Simulation summary

monolayer ZrS₂ supported by a polar CuGaP₂Se₆ monolayer, √3×√3 on 1×1 cells, rotated by 30°, the polar layer strained to fit, as the polar layer's dipole switches from away from ZrS2 to toward it by HSE06-D3(BJ) on r2SCAN+rVV10 geometries (remark: not checked against measurements) → change in the electrostatic potential step (vacuum above minus below) 0.668 V